{"formula": "dissociative electron ionisation of an isolated PdS molecule into Pd⁺, neutral S and 2 outgoing electrons", "xc": "PBE0-D3(BJ)//ωB97X-D3(BJ)", "remark": "not checked against measurements; includes a large, rough spin-orbit shift", "thermochemical threshold energy at 0 K [eV]": 11.04}
{"formula": "Al-terminated C2/m CuAl(001) with one adsorbed Cl atom per cell", "case": "cut with its top layer 0.22 Å above the next (Al) layer, termination variant 1, 146 Å² surface cell, cell with β = 125°", "xc": "PBEsol + Boltzmann transport", "remark": "the same calculation in r2SCAN missed its lab check on pure metals; the bare face reconstructs in this cell", "diffuseness 1 - p of electron scattering (share of drift momentum lost, 0 if specular)": 0.582, "added resistivity times thickness per surface of a thick film (averaged over current directions) [μΩ cm nm]": 13.50, "added resistivity times thickness per surface of a thick film (current along [010]) [μΩ cm nm]": 9.82, "added resistivity times thickness per surface of a thick film (current along [100]) [μΩ cm nm]": 17.16, "diffuse-scattering cross-section per defect [Å²]": 3.5, "rise in resistivity times thickness over the clean surface's, scaled to one defect per nm² [μΩ cm nm]": 0.81}
{"formula": "gaseous InMe(nPr)⁺", "case": "singlet, cation of: methyl(propyl)indium", "xc": "ωB97X-D3(BJ)", "zero-point energy [eV]": 3.539}
{"formula": "wurtzite AlN with 25% Cr on the cation sublattice", "case": "zero external stress, random alloy modelled by one Al36Cr12N48 SQS", "xc": "HSE06 on r²SCAN+rVV10 geometries", "remark": "this method missed its lab check; a structure has almost no gap, so the k-mesh may be too coarse", "calculated band gap (counting any defect levels) [eV]": 1.0}
{"formula": "surface-bound SiH2I on silicon-terminated Mo3Si(110)", "xc": "rev-vdW-DF2", "remark": "some starts fell apart, so it may be short-lived", "shortest bond from adsorbate Si to surface Mo [Å]": 2.52, "shortest bond from adsorbate I to surface Mo [Å]": 2.94, "longest Si-H bond length within the adsorbate [Å]": 1.51, "Si-I bond length within the adsorbate [Å]": 2.68}
{"formula": "rutile TiO2 supercell (8 formula units) with 1 Zr substituting for Ti", "case": "(101) layer lattice-matched to MoO2 by in-plane strain, P1 symmetry", "xc": "r²SCAN+rVV10", "remark": "not checked against measurements; for one orientation of the dopants", "calculated band gap [eV]": 2.5}
{"formula": "NH3/Ge(100)-(2×1) with OH and H on opposite ends of each dimer and every OH on the same side of the row", "case": "molecularly adsorbed at 0.78 per nm²", "xc": "RPA@PBEsol//r²SCAN+rVV10", "remark": "not checked against measurements", "adsorption energy (negative if bound) [eV]": -0.54}
{"formula": "a-SiC:H with 42 at.% H (modeled as Si40C44H60)", "case": "reaction Si-Si + NH3 → Si-NH2 + H-Si of one molecule with one Si-Si bond, at one 2.31 Å bond picked as typical, with the attacked Si bonded to 1 H, 2 C and 1 Si, and the leaving Si to 2 C and 2 Si at angles of 103°, 113° and 114° to the bond, in the product", "xc": "r²SCAN+rVV10", "remark": "the glass is a bond-switching model", "Bader charge of the attacked Si [e]": 2.86, "Bader charge of the leaving Si [e]": 2.09, "Bader charge of the molecule's N [e]": -1.61, "Bader charge of the transferred H [e]": -0.68}
{"formula": "a free-standing (011) film of 8 cation layers cut from polar orthorhombic (Pca21) Hf0.5Zr0.5O2", "case": "polar axis c, Hf and Zr in alternate planes, with 3 HF taken up on each face per 37 Å² cell", "xc": "LDA on r²SCAN+rVV10 geometries", "remark": "not checked against measurements; sensitive to the arrangement of H", "vacuum level at the polarization's positive face minus that at its negative face [eV]": -1.35}
{"formula": "HfO2", "sg": "Pca21", "case": "Al on Hf's site next to interstitial H, charge -2, C1 symmetry, local vibrational mode: the highest of 3", "xc": "DFT-r2SCAN", "share of the mode's kinetic energy (on the defect's H)": 0.98}
{"formula": "otherwise H-covered Si(110)", "case": "band of the Si-H stretch of SiH bonded to three Si (one mode per cell) at the reacting site before the step SiH2Cl2(g) → SiHCl2* + H* (at two bonded surface atoms (bare Ge and bare Ge)), 1.3 nm² cell", "xc": "rev-vdW-DF2", "remark": "not checked against measurements", "infrared intensity (per cell, field normal to the surface) [km/mol]": 11}
{"formula": "gas-phase dissociative electron attachment e⁻ + Zn(OtBu)2 → Zn(OtBu) + OtBu⁻", "xc": "ωB97M-V//ωB97X-D3(BJ)", "remark": "not checked against measurements", "thermochemical threshold energy at 0 K [eV]": 1.93}
{"formula": "O vacancy in amorphous In–Ga–Zn–O with a cation ratio In:Ga:Zn of 2:3:1", "case": "O site with 2 In + 1 Ga neighbours, averaged over 3 sites, E_F = CBM, ½O2 reference", "xc": "DFT-HSE06", "remark": "a learned potential made the glass; not checked against measurements; some of its traps are shallow in r2SCAN, and may ionise in a larger cell", "formation energy (charge 0) [eV]": 2.98}
{"formula": "a Ga vacancy with added 2 H near the interface of amorphous SiO2 on amorphous InGaZnO4", "case": "2.6 Å into the amorphous InGaZnO4 from interface 1", "xc": "DFT-HSE06", "remark": "one site in one model; the defect moves or rebonds away from this site; includes a wider rearrangement of the stack; an unsure charge correction; not checked against measurements", "binding energy (positive if bound) relative to 2 separate atoms of interstitial H 6.0 Å into the amorphous InGaZnO4 (Fermi level at the VBM of amorphous InGaZnO4) [eV]": -0.55}
{"formula": "the reaction SiFCH3* → CH3* + SiF* on Si-terminated TaSi2(10-12)", "xc": "RPBE//rev-vdW-DF2", "remark": "the barrier may be too low, as DFT didn't follow the whole path", "activation barrier from the adsorbed reactant [eV]": 1.16}
{"formula": "MoSi2", "sg": "#139", "case": "solute Zn atoms, rich limits from the elemental reference phases or the onset of spontaneous vacancy formation, neglecting secondary compound phases", "xc": "DFT-r2SCAN", "remark": "not checked against measurements; may not be converged with the cell's size; this route is in doubt", "equilibrium activation energy of diffusion as an interstitial, from its most stable site (Mo-rich) [eV]": 6.85, "equilibrium activation energy of diffusion as an interstitial, from its most stable site (Si-rich) [eV]": 6.15}